DFT results

Within HLE17, Bi_Ni in wolframite-type nickel molybdate (1 in 4) (remark: not the ground state) is found to have a total magnetization of the cell of 4.999 Bohr magnetons and a largest atomic spin magnetic moment of 1.552 Bohr magnetons.
Within DFT (r2SCAN), Sr_Rb in rubidium barium bromide (RbBaBr3) (Pmmn, No. 59) (1 in 6) is found to have a total magnetization of the cell of 1 Bohr magnetons and a largest atomic spin magnetic moment of 0.054 Bohr magnetons.
Within r2SCAN+D3(BJ), Cl_O (2-fold site) in KN2O2SF5 (P2_1/m, No. 11) (1 in 8) is found to have a total magnetization of the cell of 1 Bohr magnetons and a largest atomic spin magnetic moment of 0.298 Bohr magnetons.
Within hybrid DFT (HSE06), a neutral Cu interstitial in Al5PAs2Sb2 (R3m) (40-atom cell) (remark: doubtful) is found to have a total magnetization of the cell of 0.500 Bohr magnetons and a largest atomic spin magnetic moment of 0.058 Bohr magnetons.
Cu_Ta in M-yttrium tantalate (25% Cu) was studied in DFT (r2SCAN), where its total magnetization of the cell equals 2 Bohr magnetons and its largest atomic spin magnetic moment equals 0.753 Bohr magnetons.
Mn substituting for Zn in chalcopyrite ZnSnAs2 (I-42d) (1 in 8) was studied in WC, where its total magnetization of the cell equals 4.926 Bohr magnetons and its largest atomic spin magnetic moment equals 4.222 Bohr magnetons.
Fe_Zn (site 3 of 3) in magnesium zinc oxide (MgZn6O7) (I-4m2, No. 119) (16.7% Fe) was studied in DFT-PBEsol (remark: doubtful: the moment doesn't fit the electron count, so bands are partly filled on this k-mesh), where its total magnetization of the cell equals 4.203 Bohr magnetons and its largest atomic spin magnetic moment equals 3.415 Bohr magnetons.
Within r2SCAN+D3(BJ), Y_Ba in ordered Ba0.5Ca0.5O (Pnma, No. 62) (1 in 8) is found to have a total magnetization of the cell of 0.993 Bohr magnetons and a largest atomic spin magnetic moment of 0.067 Bohr magnetons.
Bi_Se in Zn3S2Se (P3m1, No. 156) (1 in 4) was studied in DFT-PBEsol (remark: doubtful: the moment doesn't fit the electron count, so bands are partly filled on this k-mesh), where its total magnetization of the cell equals 0.556 Bohr magnetons and its largest atomic spin magnetic moment equals 0.120 Bohr magnetons.
V_Ga (q = 0) (site 1 of 2) in indium copper gallium oxide (InCu3Ga4O8) (Pmm2, No. 25) (32-atom cell) was studied in vdW-DF-cx (remark: doubtful), where its total magnetization of the cell equals 0.246 Bohr magnetons and its largest atomic spin magnetic moment equals 0.071 Bohr magnetons.
Sb substituting for Sn in SrLaFeSnO6 (Pc) (1 in 4) was studied in DFT-PBEsol (remark: not the ground state), where its total magnetization of the cell equals 19 Bohr magnetons and its largest atomic spin magnetic moment equals 3.789 Bohr magnetons.
V_In (q = 0) (site 2 of 2) in ordered Sc0.625In0.25Ga0.125N (Cm, No. 8) (32-atom cell) was studied in hybrid DFT (HSE06) (remark: doubtful), where its total magnetization of the cell equals 3 Bohr magnetons.
Within AM05, Si_Ga (site 2 of 5) in ordered In0.375Ga0.625P (Cm, No. 8) (1 in 15) (remark: doubtful: the moment doesn't fit the electron count, so bands are partly filled on this k-mesh) is found to have a total magnetization of the cell of 0.509 Bohr magnetons and a largest atomic spin magnetic moment of 0.076 Bohr magnetons.
Se_Mo (q = 0) in Chevrel-phase EuMo6Se8 (30-atom cell) was studied in HSE03, where its total magnetization of the cell equals 14.12 Bohr magnetons and its largest atomic spin magnetic moment equals 6.887 Bohr magnetons.
Within r2SCAN+D4, Cl_S (next to 1 Sb) in Rb2Ba3Cu2Sb2S10 (P-1, No. 2) (1 in 20) is found to have a total magnetization of the cell of 1 Bohr magnetons and a largest atomic spin magnetic moment of 0.282 Bohr magnetons.
Within PBEsol+D3(BJ), Ge substituting for N (5-fold site) in CsLi2H6N3 (Cmcm) (1 in 12) is found to have a total magnetization of the cell of 1 Bohr magnetons and a largest atomic spin magnetic moment of 0.038 Bohr magnetons.